NbPtTe4 (C2/m)
functional: PBE+D3(BJ)
unit cell dimension a: 13.39 angstrom
b-axis length: 3.796 angstrom
unit-cell edge length c: 6.970 angstrom
theoretical density: 8.576 g/cm^3
nearest-neighbor distance averaged over all atoms: 2.734 angstrom
angle between the a and c axes of the conventional cell: 119.2 °

WSe2 (P6_3/mmc), using the WS2 cell parameters
functional: HSE06@PBE
calculated band gap: 0.85 eV
measured: unstrained WSe2 (P63/mmc): band gap = 1.22 eV (indirect)

ZrOSe (F-43m)
functional: rSCAN
volume per atom: 17.6 Å3/atom

WS3 (P-42_1m)
functional: DFT (LDA)
calculated minimum direct energy gap: 1.070 eV

PtSSe (C2)
functional: PBE+D3(BJ)
volume per atom: 18.7 Å3/atom

rutile TiO2 (P4_2/mnm), uniaxial strain ε = +2% along [100]
functional: GW (G0W0@PBE)
calculated band gap: 3.17 eV
measured: unstrained TiO2 (rutile, P42/mnm): band gap = 3.0 eV

bracewellite (HCrO2)
functional: SevenNet-0 (machine-learned potential)
polycrystalline shear modulus in the Voigt-Reuss-Hill approximation: 62.90 GPa
Young's modulus (Voigt–Reuss–Hill average): 165.1 GPa
Poisson's ratio (Voigt–Reuss–Hill average): 0.313
vL (polycrystal): 7.495 km s⁻¹
S-wave velocity of the polycrystalline material: 3.912 km s⁻¹
θD^el: 636.4 K

cubic diamond (C)
functional: DFT-PBE
bulk modulus B0: 430 GPa
measured: bulk modulus = 443 GPa (diamond, polycrystal, CVD diamond)